Computed values

When Nb1 W3 (110) (space group Fm-3m) (9.0 Å thick) is calculated with r2SCAN+SOC, the WF is 4.71 eV.

When Ga2 Ni1 Rh3 (110) (space group P4/mmm) (8.4 Å thick) is calculated with DFT (r2SCAN), the WF is 4.72 eV.

When Pd1 Ta4 (010) (space group Fmmm) (9.0 Å thick) is calculated with rev-vdW-DF2, the WF is 4.92 eV.

When the (010) surface of ScIrO4 (space group P21/c) (7.6 Å film) is calculated with MS-PBEl, the WF is 5.87 eV.

We ran DFT (r2SCAN) on the (11-20) surface of TaWMo4Al2 (space group R-3m) (6.6 Å film) and found that its WF is 4.67 eV.

When Co4 Pd3 (100) (space group Immm) (6.5 Å thick) is calculated with DFT (LDA), the WF is 4.53 eV.

When the (100) surface of CaZnPtGe2 (space group I-4m2) (8.3 Å film) is calculated with BEEF-vdW, the WF is 4.14 eV.

When a (10-10)-cut slab of Al1 Mg1 Zr1 (~14 Å thick, indexed on the ordered crystal's axes, outermost Al replaced by Si) is calculated with DFT (PBEsol), the WF is 3.88 eV.

When Sc6 Te2 Zn1 (10-10) (space group P-62m) (6.7 Å thick) is calculated with DFT (r2SCAN), the WF is 3.24 eV.

When Co2 Nb1 Sc1 (110) (space group P4/mmm) (4.3 Å thick) is calculated with DFT (LDA), the WF is 3.54 eV.

We ran DFT (PBEsol) on the (100) surface of Nb4Pt (space group C2/m) (19.9 Å film) and found that its WF is 3.69 eV.

When S1 Zn2 Zr4 (010) (space group C2/m) (9.4 Å thick) is calculated with DFT (PBEsol), the WF is 3.51 eV.

When a (010)-cut slab of Ge1 Pt1 Zr2 (with a thickness of about 8 Å, orientation given in the ordered crystal's own axes) is calculated with DFT (r2SCAN), the WF is 3.86 eV.

We ran DFT (PBEsol) on C2 N2 Ti3 V1 (010) (space group C2/m) (6.0 Å thick) and found that its WF is 3.86 eV.

When Fe3 N2 (001) (space group Pnma) (22.0 Å thick) is calculated with AM05, the WF is 4.54 eV.

When B4 Nb2 Sc1 (010) (space group Immm) (8.4 Å thick) is calculated with DFT (r2SCAN), the WF is 4.25 eV.

When the (110) surface of LiLuNiGe (space group F-43m) (8.7 Å film) is calculated with DFT (r2SCAN), the WF is 2.51 eV.

We ran DFT (PBEsol) on Cu2 Nb1 (100) (space group I4/mmm) (8.1 Å thick) and found that its WF is 4.38 eV.

We ran HISS on a (110)-cut slab of Pd8 Te1 (~12 Å thick, outermost Pd replaced by Cu) (remark: doubtful: this k-mesh is coarse for a metal) and found that its WF is 4.11 eV.

We ran rev-vdW-DF2 on the (100) surface of HfZrTa2Si2 (space group I4mm) (3.8 Å film) and found that its WF is 4.15 eV.

When Al2 Ti1 (010) (space group Pmmn) (5.6 Å thick) is calculated with DFT (LDA), the WF is 4.01 eV.

We ran DFT (PBEsol) on a (11-20)-cut slab of Au3 Pt1 (approx. thickness: 7 Å, orientation: {110} (parent cubic basis), substitution: Ni for outermost Au) and found that its WF is 4.68 eV.

When In2 La6 Sb1 (10-10) (space group P-62m) (7.5 Å thick) is calculated with DFT (r2SCAN), the WF is 3.07 eV.

We ran r2SCAN+SOC on Au1 Ir2 La3 Mg3 (10-10) (space group P-62m) (19.6 Å thick) and found that its WF is 2.38 eV.

We ran DFT (PBEsol) on Ag4 Cu1 (100) (space group Cmcm) (7.9 Å thick) and found that its WF is 4.34 eV.

We ran DFT (r2SCAN) on Au1 Sn2 Sr1 (001) (space group Cmcm) (4.6 Å thick) and found that its WF is 3.89 eV.

When the (110) surface of YPt2Ge (space group Pnma) (7.6 Å film) is calculated with MS-PBEl, the WF is 4.12 eV.

We ran r2SCAN+rVV10 on Au1 Cu2 La1 (11-20) (space group R3m) (4.3 Å thick) and found that its WF is 3.91 eV.

When Pd8 Sb1 Zn2 (110) (space group C2/m) (7.7 Å thick) is calculated with hybrid DFT (HSE06), the WF is 4.49 eV.

When the (110) surface of IrCoGa2 (space group P4/mmm) (6.3 Å film) is calculated with hybrid DFT (HSE06), the WF is 4.81 eV.

We ran DFT (PBEsol) on Mo10 Ta1 (110) (space group C2/m) (12.4 Å thick) and found that its WF is 4.10 eV.

We ran MS-B86bl on the (100) surface of ZrIn3 (space group I4/mmm) (4.2 Å film) and found that its WF is 3.79 eV.